Computed values

CaAgF3(11-20) slab (#161), 8.9 Å thick
functional: r2SCAN
surface energy per unit area: 0.54 J/m²

Mo2VO6 (P42/mnm), (001) surface, 16.6 Å film
functional: AM05
remark: doubtful: it includes the strain energy of another functional's geometry
surface energy per unit area: 1.46 J/m²

Pd5Sn(100) slab (#12), 12.4 Å thick
functional: HSEsol
remark: doubtful: it includes the strain energy of another functional's geometry
surface energy per unit area: 1.66 J/m²

CaLa2HfO6(010) slab (#14), 6.0 Å thick
functional: BEEF-vdW
remark: doubtful: it includes the strain energy of another functional's geometry
surface energy per unit area: 1.03 J/m²

Ca2BiF (P4/nmm), (100) surface, 11.6 Å film
functional: HSE06
surface energy per unit area: 0.60 J/m²

CaRhPtGa2(100) slab (#129), 4.2 Å thick
functional: MACE-MPA-0 (machine-learned potential)
surface energy per unit area: 1.03 J/m²

Co2Pt3Cu(110) slab (#123), 7.6 Å thick
functional: SevenNet-l3i5 (machine-learned potential)
surface energy per unit area: 2.00 J/m²

mitrofanovite Pt3Te4(11-20) slab (#166), 10.0 Å thick
functional: MS-B86bl
remark: doubtful: it includes the strain energy of another functional's geometry
surface energy per unit area: 0.84 J/m²

SrAg2Te2(11-20) slab (#164), 11.6 Å thick
functional: r2SCAN+rVV10
surface energy per unit area: 0.53 J/m²

InSn3Bi (P21/m), (010) surface, 8.0 Å film
functional: HSE06
remark: doubtful: it includes the strain energy of another functional's geometry
surface energy per unit area: 0.31 J/m²

Na2PdH6 (Fm-3m), (111) surface, 8.3 Å film
functional: HSE06
surface energy per unit area: 0.17 J/m²

Zn3SeTe2 (Cc), (010) surface, 18.8 Å film
functional: PBEsol
surface energy per unit area: 0.37 J/m²

Mg3VRh4(110) slab (#123), 8.6 Å thick
functional: LDA
remark: doubtful: it includes the strain energy of another functional's geometry
surface energy per unit area: 2.10 J/m²

HfPdSi(010) slab (#11), 3.9 Å thick
functional: MACE-MPA-0 (machine-learned potential)
surface energy per unit area: 2.00 J/m²

Y4SiAs2Se(100) slab (#119), 5.7 Å thick
functional: r2SCAN+D3(BJ)
remark: doubtful: it includes the strain energy of another functional's geometry
surface energy per unit area: 0.89 J/m²

YS2(010) slab (#12), 8.5 Å thick
functional: PET-OMat-S (machine-learned potential)
surface energy per unit area: 0.65 J/m²

BaCoSi2(100) slab (#59), 3.9 Å thick
functional: r2SCAN
surface energy per unit area: 1.09 J/m²

Rb5ClI4(100) slab (#71), 10.0 Å thick
functional: WC
remark: doubtful: it includes the strain energy of another functional's geometry
surface energy per unit area: 0.21 J/m²

Sr4RhPt(001) slab (#15), 8.3 Å thick
functional: vdW-DF2
remark: doubtful: it includes the strain energy of another functional's geometry
surface energy per unit area: 0.58 J/m²

AuAg8(100) slab (#139), 12.9 Å thick
functional: EAM (force field)
surface energy per unit area: 1.05 J/m²

Y2CuAs2(11-20) slab (#194), 6.1 Å thick
functional: r2SCAN
surface energy per unit area: 1.37 J/m²

TiTaMo3(010) slab (#42), 4.5 Å thick
functional: r2SCAN
surface energy per unit area: 2.62 J/m²

NpPd3(0001) slab (#194), 21.3 Å thick
functional: PBEsol
surface energy per unit area: 1.52 J/m²

Sr2SiO4 (Fddd), (001) surface, 6.4 Å film
functional: HISS
remark: doubtful: it includes the strain energy of another functional's geometry
surface energy per unit area: 0.78 J/m²